First-principles data

We ran HSE06 on potassium rhodium indium hydride (K<sub>2</sub>RhInH<sub>6</sub>) in No. 166 and found that its calculated minimum direct band gap is 0.56 eV, its mass density is 3.16 g cm⁻³ and its energy above the convex hull of competing phases is 118 meV/atom.
We ran HSE06 on κ-Ga<sub>2</sub>O<sub>3</sub> in No. 33 and found that its calculated band gap is 4.3 eV. As measured, Ga2O3 (Pna21) has a band gap of 4.9 eV (κ).
We ran HSE06 on copper niobium sulfide (CuNbS<sub>2</sub>) in No. 186 and found that its calculated band gap is 0.3 eV.
We ran r²SCAN on Ti<sub>3</sub>AsSe<sub>3</sub> in No. 176 and found that its mean atomic volume is 22 Å^3/atom.